First-principles data

With DFT (r2SCAN), we obtain for Y5Si3 on InP(001) an interfacial energy of -1.11 J m-2.